Calculated properties

* amorphous phase of In-Ga-Zn-O with 4:1:1 cation stoichiometry, O atom (bonded to 3 In; to 3 In and 1 Ga without the defect; 3.67 Å from the defect) at interstitial H (charge -1; as a hydroxyl; nearest metals In at 2.5 Å, Zn at 2.6 Å, In at 2.7 Å, In at 2.7 Å and In at 3.0 Å): DFT-r2SCAN (remark: not checked against measurements; a learned potential made the glass; it may ionize in a larger cell; metals trap two of the electrons, and in HSE06 such forms are almost never as stable as charge +1; without the cell's charged background, about 0.2 eV higher per unit of positive charge; with the core hole its sign may differ) initial-state ΔBE(O 1s) vs. the O mean in the defect-free film -0.42 eV, defect-induced initial-state shift in the O 1s binding energy of the same atom -0.45 eV
* amorphous In-Zn-O with In:Zn = 1:2, O atom (bonded to 1 In and 3 Zn; 3.20 Å from the defect) at interstitial H (charge -1; as a hydroxyl; nearest metals Zn at 2.3 Å, Zn at 2.6 Å, Zn at 2.6 Å, Zn at 2.6 Å and Zn at 2.7 Å): DFT-r2SCAN (remark: not checked against measurements; a learned potential made the glass; it may ionize in a larger cell; metals trap two of the electrons, and in HSE06 such forms are almost never as stable as charge +1; without the cell's charged background, about 0.2 eV higher per unit of positive charge; with the core hole its sign may differ) initial-state ΔBE(O 1s) vs. the O mean in the defect-free film -0.13 eV, defect-induced initial-state shift in the O 1s binding energy of the same atom -0.60 eV
* amorphous InGaZnO4 of low density (5.53 g/cm³), O atom (bonded to 1 In and 3 Zn; 3.90 Å from the defect) at an O vacancy (charge 0; the missing O was bonded to 1 Ga and 3 Zn; nearest metals Zn at 1.7 Å, Ga at 1.8 Å, Zn at 2.2 Å, Zn at 3.3 Å and Zn at 3.5 Å): DFT-r2SCAN (remark: not checked against measurements; a learned potential made the glass; with the core hole its sign may differ) initial-state ΔBE(O 1s) vs. the O mean in the defect-free film 0.42 eV, defect-induced initial-state shift in the O 1s binding energy of the same atom 0.00 eV
* amorphous In-Ga-Zn oxide (In:Ga:Zn = 3:2:1), O atom (bonded to 2 In and 1 Zn; 2.92 Å from the defect) at an O vacancy holding one H (charge +1; as H on metal; the missing O was bonded to 3 In and 1 Ga; nearest metals Ga at 2.1 Å, In at 2.2 Å, In at 2.3 Å, In at 2.6 Å and Zn at 3.6 Å): DFT-r2SCAN (remark: not checked against measurements; a learned potential made the glass; without the cell's charged background, about 0.2 eV higher per unit of positive charge; with the core hole its sign may differ) initial-state ΔBE(O 1s) vs. the O mean in the defect-free film -0.04 eV, defect-induced initial-state shift in the O 1s binding energy of the same atom 0.25 eV
* amorphous In-Ga oxide (In:Ga = 3:1), O atom (bonded to 3 In and 1 Ga; 3.64 Å from the defect) at interstitial H (charge -1; as a hydroxyl; nearest metals In at 2.5 Å, In at 2.5 Å, In at 2.8 Å, In at 3.0 Å and In at 3.1 Å): DFT-r2SCAN (remark: not checked against measurements; a learned potential made the glass; it may ionize in a larger cell; metals trap two of the electrons, and in HSE06 such forms are almost never as stable as charge +1; includes a lasting rearrangement of the glass; without the cell's charged background, about 0.2 eV higher per unit of positive charge; with the core hole its sign may differ) initial-state ΔBE(O 1s) vs. the O mean in the defect-free film 0.21 eV, defect-induced initial-state shift in the O 1s binding energy of the same atom 0.01 eV
* amorphous phase of In-Ga-Zn-O with 1:1:4 cation stoichiometry, O atom (bonded to 1 Ga and 2 Zn; to 1 Ga and 3 Zn without the defect; 3.91 Å from the defect) at an O vacancy (charge 0; the missing O was bonded to 2 In and 2 Zn; nearest metals In at 1.8 Å, In at 2.2 Å, Zn at 2.4 Å, Zn at 3.0 Å and Zn at 3.4 Å): DFT-r2SCAN (remark: not checked against measurements; a learned potential made the glass; it may ionize in a larger cell; with the core hole its sign may differ) initial-state ΔBE(O 1s) vs. the O mean in the defect-free film -0.15 eV, defect-induced initial-state shift in the O 1s binding energy of the same atom -0.16 eV
* amorphous phase of In-Ga-Zn-O with 5:1:6 cation stoichiometry, O atom (bonded to 2 In and 2 Zn; 2.53 Å from the defect) at interstitial H (charge -1; as a hydroxyl; nearest metals Zn at 2.3 Å, In at 2.6 Å, In at 2.8 Å, Zn at 2.9 Å and In at 2.9 Å): DFT-r2SCAN (remark: not checked against measurements; a learned potential made the glass; it may ionize in a larger cell; metals trap two of the electrons, and in HSE06 such forms are almost never as stable as charge +1; without the cell's charged background, about 0.2 eV higher per unit of positive charge; with the core hole its sign may differ) initial-state ΔBE(O 1s) vs. the O mean in the defect-free film 0.05 eV, defect-induced initial-state shift in the O 1s binding energy of the same atom 0.01 eV
* amorphous In-Ga-Zn oxide (In:Ga:Zn = 2:1:2), O atom (bonded to 3 In and 1 Zn; 3.23 Å from the defect) at an O vacancy (charge +2; the missing O was bonded to 3 In; nearest metals In at 2.2 Å, In at 2.9 Å, In at 3.0 Å, Zn at 3.1 Å and Ga at 3.6 Å): DFT-r2SCAN (remark: not checked against measurements; a learned potential made the glass; without the cell's charged background, about 0.2 eV higher per unit of positive charge; with the core hole its sign may differ) initial-state ΔBE(O 1s) vs. the O mean in the defect-free film 0.15 eV, defect-induced initial-state shift in the O 1s binding energy of the same atom 0.39 eV